First-principles data

According to PBEsol, iridium incorporated on the platinum sublattice (next to 12 Pt) in cubic Pt7Sn (space group Fm-3m) (substitution level 1/28) has a mean density of states in a window of roughly ±0.4 eV centred on EF of 0.972 states/eV per atom.
At the HISS level, NdIrSi3 (space group I4mm) shows a mean density of states in a window of roughly ±0.2 eV centred on EF of 0.216 states/eV per atom, a degree of spin polarisation around EF of -2.39 % and a largest local spin magnetic moment μ_spin of 3.016 μ_B.
According to TM, tetragonal Y4AsSe3 (space group I4/mmm) has a mean density of states in a window of roughly ±0.4 eV centred on EF of 0.421 states/eV per atom.
At the HSE06 level, trigonal GdYPd6In (space group P3m1) shows an average volume per atom of 19.0 A^3/atom.
At the r²SCAN+D3(BJ) level, arsenic incorporated on the selenium sublattice (site 4 of 7) in triclinic Hf2Zr3Se7Te3 (space group P1) (substitution level 1/14) shows a substitution energy E_sub of 1.84 eV.
At the HSE06 level, I substituting for Se (site 1 of 2) in Cu3PS2Se2 (space group Pmn21) (1 in 8) shows a computed largest energy gap near the Fermi level of 0.791 eV, a computed highest occupied to lowest unoccupied eigenvalue gap of 0.791 eV, a total spin magnetic moment of the cell of 1 μ_B and a largest local spin magnetic moment μ_spin of 0.230 μ_B.
At the PBEsol level, tetragonal Al2Zr2TeSe (space group P4mm) shows a mean density of states in a window of roughly ±0.4 eV centred on EF of 0.670 states/eV per atom and an enthalpy of mixing ΔH_mix from the P4/nmm end members AlZrTe and AlZrSe of 17.03 meV/atom.
According to HSE06, trigonal Mo3RuCo2Si3(11-20) surface (space group P3m1) (5.9 Å thick film) (remark: doubtful: it includes the strain energy of another functional's geometry) has a surface formation energy of 2.38 J m⁻².
According to r²SCAN+rVV10, indium incorporated on the lead sublattice (site 3 of 7) in orthorhombic Pb7SSe4Te2 (space group Fmm2) (substitution level 1/14) (remark: doubtful) has a total spin magnetic moment of the cell of 0.333 μ_B and a largest local spin magnetic moment μ_spin of 0.090 μ_B.
According to r2SCAN, monoclinic Al4Te5S (space group Cm) has an average volume per atom of 33.0 A^3/atom.
According to r2SCAN, bismuth incorporated on the palladium sublattice (site 3 of 4) in keithconnite (Pd20Te7) (substitution level 1/20) has a lattice constant a of 12.06 Å, a unit-cell edge length c of 11.11 Å, a doped-site bond distance d_avg, averaged over the 10 nearest neighbours of 3.052 Å and a change in cell volume per atom of 3.806 %.
At the HISS level, tetragonal Sc4AgCu(1 1 0) surface (space group P4/mmm) (9.1 Å thick film) shows a mean density of states in a window of roughly ±0.2 eV centred on EF of 0.532 states/eV per atom, a degree of spin polarisation around EF of -1.24 % and a largest local spin magnetic moment μ_spin of 0.248 μ_B.
According to HSE06, LaYO3 (space group P6/mmm) has a lattice constant a of 6.112 Å, a unit-cell edge length c of 6.314 Å, a theoretical density of 4.484 g cm⁻³, an average nearest-neighbor distance of 2.334 Å and a closest atom–atom distance of 2.310 Å.
At the PBE0@PBE level, monoclinic BiSbSeTe2 (space group Cm) shows a computed band gap of 1.25 eV.
At the r²SCAN+rVV10 level, a neutral vacant nitrogen site (next to 2 Al and 4 Sc) in monoclinic YSc3Al2N6 (space group C2/m) (36-atom supercell, elemental reference states) shows a ΔEf of 4.03 eV.
According to SevenNet-0 (machine-learned potential), GdNbO4 (space group I41/amd) has an E_form of -3.02 eV per atom.
According to r2SCAN, a two-dimensional (2D) nanosheet of monoclinic Hf2S3Te (space group C2/m) (N = 4 layers) has a conduction band minimum below the vacuum level of 4.98 eV.
According to OFR2, monoclinic MgWO4 (space group C2/c) has an effective mass of electrons of 2.76 m_e.
According to r2SCAN, monoclinic TiGeO4(1 1 0) surface (space group C2/m) (10.5 Å thick film) has a surface formation energy of 0.74 J m⁻².
At the HSE06 level, monoclinic Cr2Ag2SbS6(0 1 0) surface (space group C2/m) (5.4 Å thick film) shows an average nearest-neighbor distance of 2.338 Å, a film thickness t from the outermost nuclear positions of 3.886 Å and a closest atom–atom distance of 2.279 Å.
At the HSE06 level, rhombohedral Pt3Zn2(10-11) surface (space group R-3m) (4.8 Å thick film) shows a computed band gap of 0.00 eV.
At the r2SCAN level, tetragonal ScMnRuSi2 (space group I-4m2) shows a computed band gap of 0.00 eV.
At the HSE06 level, the (100) surface of Cu2ZnAl2 (space group Pmmn) (6.1 Å film) (remark: doubtful: it includes the strain energy of another functional's geometry) shows a surface formation energy of 1.26 J m⁻².
According to r2SCAN, monoclinic VW3Cr2B4 (space group C2) has a mean density of states in a window of roughly ±0.4 eV centred on EF of 0.496 states/eV per atom.